DFT results

Within ωB97M-V//ωB97X-D3(BJ), gaseous Ru(allyl)(CO) (name: (allyl)(carbonyl)ruthenium) (remark: a ground state's spin is unsure) is found to have a Ru 4d character of the excess-electron orbital in the relaxed anion of 83 %, a Ru 5s character of the excess-electron orbital in the relaxed anion of 12 % and a r$_{rms}$ (added-electron orbital, anion at its optimized geometry) of 1.4 angstrom.
gaseous RuH2F (name: fluorodihydridoruthenium) was studied in ωB97M-V//ωB97X-D3(BJ), where its Ru 4d character of the excess-electron orbital in the relaxed anion equals 64 %, its Ru 5s character of the excess-electron orbital in the relaxed anion equals 30 %, its F 2p character of the excess-electron orbital in the relaxed anion equals 4 % and its r$_{rms}$ (added-electron orbital, anion at its optimized geometry) equals 1.5 angstrom.
Within ωB97M-V//ωB97X-D3(BJ), gaseous Ru(CO)3(PH3) (name: tricarbonyl(phosphine)ruthenium) is found to have a Ru 4d character of the excess-electron orbital in the relaxed anion of 36 %, a C 2p character of the excess-electron orbital in the relaxed anion of 23 %, a C 2s character of the excess-electron orbital in the relaxed anion of 11 %, an O 2p character of the excess-electron orbital in the relaxed anion of 10 %, a H 1s character of the excess-electron orbital in the relaxed anion of 4 % and a proportion of the added electron's orbital lying outside the occupied shells of the free atoms at the optimized anion geometry of 9 %.
gaseous Ru(PH3) (name: (phosphine)ruthenium) was studied in ωB97M-V//ωB97X-D3(BJ) (remark: a ground state's spin is unsure; spin-contaminated), where its Ru 4d character of the excess-electron orbital in the relaxed anion equals 99 % and its r$_{rms}$ (added-electron orbital, anion at its optimized geometry) equals 1.1 angstrom.